Computed values

Compound, Space group, Functional, Result
Ti2GeSi, Amm2, r2SCAN meta-GGA, "ε″ (interband, 3 eV) 12; ε″ (interband, 5 eV) 13"
Ti2Fe3Al intermetallic, P4/mmm, r2SCAN meta-GGA, "ε″ (interband, 3 eV) 27; ε″ (interband, 5 eV) 11"
gold bismuth antimonide (Au5Bi2Sb2), C2/m, r²SCAN+rVV10, "ε″ (interband, 0.5 eV) 101; ε″ (interband, 0.75 eV) 64; ε″ (interband, 1 eV) 54; ε″ (interband, 1.25 eV) 54; ε″ (interband, 1.5 eV) 37; ε″ (interband, 2 eV) 22"
strontium palladium silicide (Sr2Pd3Si5), Ibam, r2SCAN meta-GGA, "ε″ (interband, 0.5 eV) 98; ε″ (interband, 0.75 eV) 52; ε″ (interband, 1 eV) 30; ε″ (interband, 1.25 eV) 22; ε″ (interband, 1.5 eV) 19; ε″ (interband, 2 eV) 13"
Sc4Sb2N, I4/mmm, r2SCAN meta-GGA, "ε″ (interband, 0.5 eV) 52; ε″ (interband, 0.75 eV) 32; ε″ (interband, 1 eV) 24; ε″ (interband, 1.25 eV) 15; ε″ (interband, 1.5 eV) 7.3; ε″ (interband, 2 eV) 6.4"
RhIr2Zn8 intermetallic, Immm, r2SCAN meta-GGA, "ε″ (interband, 0.5 eV) 48; ε″ (interband, 0.75 eV) 30; ε″ (interband, 1 eV) 29; ε″ (interband, 1.25 eV) 27; ε″ (interband, 1.5 eV) 22; ε″ (interband, 2 eV) 18"
Sr2AgO2F2, I4/mmm, r2SCAN meta-GGA, "ε″ (interband, 3 eV) 0.22; ε″ (interband, 5 eV) 1.0"
Ti3PO2, P-3m1, r2SCAN meta-GGA, "ε″ (interband, 3 eV) 6.5; ε″ (interband, 5 eV) 4.6"
hafnium zinc nitride (Hf2ZnN), P63/mmc, r2SCAN meta-GGA, "ε″ (interband, 0.5 eV) 21; ε″ (interband, 0.75 eV) 19; ε″ (interband, 1 eV) 24; ε″ (interband, 1.25 eV) 29; ε″ (interband, 1.5 eV) 25; ε″ (interband, 2 eV) 21"
calcium iridium arsenide (Ca2Ir3As4), Fmmm, r2SCAN meta-GGA, "ε″ (interband, 3 eV) 20; ε″ (interband, 5 eV) 8.1"
Rh5AgZn6 intermetallic, Immm, r2SCAN meta-GGA, "ε″ (interband, 0.5 eV) 51; ε″ (interband, 0.75 eV) 23; ε″ (interband, 1 eV) 18; ε″ (interband, 1.25 eV) 17; ε″ (interband, 1.5 eV) 18; ε″ (interband, 2 eV) 19"
Sc2CuSn6 intermetallic, Cmmm, r2SCAN meta-GGA, "ε″ (interband, 0.5 eV) 89; ε″ (interband, 0.75 eV) 70; ε″ (interband, 1 eV) 47; ε″ (interband, 1.25 eV) 46; ε″ (interband, 1.5 eV) 42; ε″ (interband, 2 eV) 31"
Ca2Mg2Zn intermetallic, C2/c, r2SCAN meta-GGA, "ε″ (interband, 0.5 eV) 100; ε″ (interband, 0.75 eV) 64; ε″ (interband, 1 eV) 41; ε″ (interband, 1.25 eV) 26; ε″ (interband, 1.5 eV) 16; ε″ (interband, 2 eV) 8.5"
BaZn5 intermetallic, Cmcm, r2SCAN meta-GGA, "ε″ (interband, 0.5 eV) 72; ε″ (interband, 0.75 eV) 34; ε″ (interband, 1 eV) 28; ε″ (interband, 1.25 eV) 32; ε″ (interband, 1.5 eV) 28; ε″ (interband, 2 eV) 25"
protactinium copper phosphide (PaCuP2), I4/mmm, r2SCAN meta-GGA, "ε″ (interband, 3 eV) 18; ε″ (interband, 5 eV) 11"
ScRh6SiAs3, P-6m2, r2SCAN meta-GGA, "ε″ (interband, 0.5 eV) 49; ε″ (interband, 0.75 eV) 34; ε″ (interband, 1 eV) 20; ε″ (interband, 1.25 eV) 24; ε″ (interband, 1.5 eV) 24; ε″ (interband, 2 eV) 22"